First-principles data

| crystal | case | method | remark | energy (enthalpy) difference with respect to the AbA BcB configuration [meV per unit cell] | vertical distance between the nearest atomic planes of adjacent layers [Å] |
|---|---|---|---|---|---|
| bilayer of MoSSe (S-Mo-Se from the bottom) on MoSSe (Se-Mo-S from the bottom) midway between AbA BcB and AbA CaC stacking | P⊥ = 1 GPa, sites bottom → top, anions uppercase | r2SCAN+rVV10 | not checked against measurements | 21.82 | 3.048 |